OH-terminated α-cristobalite SiO2(101) bearing 4.9 single Si–OH groups per square nanometer, surface O atom (bonded to Si, and to Al of the adsorbate; 0.3 Å below the adsorbate-free surface's top heavy atom) beside the adsorbed product of the step O-AlMe(OiPr)* + H → O-Al(OiPr)* + CH4 (earlier: AlMe2(OiPr) monomer binds at O-H and loses Me as CH4), coverage 0.61 per nm² by PBEsol ΔSCF on r2SCAN+rVV10 geometries (remark: its lab check passed, but had no case like this; the product may have lower forms) => core-level O 1s binding energy (from the vacuum level of the adsorbate-free surface, calibrated to one measured line) 536.82 eV, core-level O 1s binding-energy shift (relative to the substrate's own line) -1.12 eV